Computed values

Task: estimate the r2SCAN+U result for the (110) facet of NaCr2Tc4O5F13 (C2, No. 5) (remark: may be polar).
Answer: surface energy 1.16 J/m²

Q: What does r2SCAN0 give for CsLiCl2 (P4/nmm, No. 129)?
A: The calculated least direct gap is 7.84 eV, the density is 3.09 g/cm³ and the energy above competing phases is 8 meV/atom.

Q: What does r2SCAN give for Gd2UO6 (P-3m1)?
A: The formation energy is -3.66 eV per atom.

Q: What does r2SCAN give for YAuGe (P63mc, No. 186)?
A: The energy given off on taking up N2 is 2.60 eV per molecule and the mass that the first step takes up as N2 is 2.0 %.

Q: What does r2SCAN+rVV10 give for Cu2Ga2TaSe5 (C2/m, No. 12)?
A: The volume is 20.9 Å³ per atom.

Task: estimate the r2SCAN+rVV10 result for AlTa3N6 (C2/m, No. 12).
Answer: net magnetic moment 0.00 μB per atom

Q: What does r2SCAN give for Lu2Ta5V3Fe20 (I-4m2)?
A: The bulk modulus is 154 GPa.

Task: estimate the revTPSS result for Sc2Pt3Si2 (Pbam, No. 55).
Answer: density 10.98 g/cm³ and states at Fermi level 0.17 per eV per atom

Q: What does G0W0 from HSE06 with spin-orbit coupling give for AgGa4SnSb3 (P-43m, No. 215) (start: HSE06)?
A: The margin of the class by G0W0 is 0.66 eV, the inversion energy by G0W0 (negative if inverted) is -1.20 eV and the lasting inversion energy by G0W0 is -0.66 eV.

Task: estimate the r2SCAN result for Fe8NH (P4/mmm, No. 123).
Answer: density 7.44 g/cm³, energy above competing phases 53 meV/atom, cohesive energy 4.47 eV/atom and states at Fermi level 0.34 per eV per atom

Q: What does r2SCAN+rVV10 give for Pb3CdTeSe3 (Pm-3m)?
A: The density is 7.84 g/cm³, the energy above competing phases is 115 meV/atom, the cohesive energy is 3.16 eV/atom and the states at Fermi level is 0.09 per eV per atom.

Q: What does derived from diffusion Monte Carlo on cohesion (with LDA's fixed nodes) and from the RPA on formation and cohesion (on r2SCAN's orbitals) give for AlSiCN (P3m1, No. 156)?
A: The shortfall of the RPA's cohesive energy is 0.28 eV per atom.